DFT results

formula & case & functional & remark & Zn-O bond length (min) [angstrom] & longest Zn–O bond [angstrom] & substrate–adsorbate bond distance d(Zn–O) [angstrom] \\
\hline
hydroxylated wurtzite ZnO(0001) (5.6 bridging OH/nm²) & surface Zn atom (bonded to 3 O, and to O of the adsorbate; 1.4 Å below the adsorbate-free surface's top heavy atom) beside the adsorbed product of the step OH* + MeOH → OMe* + H2O, surface concentration Γ = 0.92 nm⁻² & r2SCAN+rVV10 & the slab has an unscreened polarization field; the product may have lower forms & 1.94 & 1.95 & 2.09 \\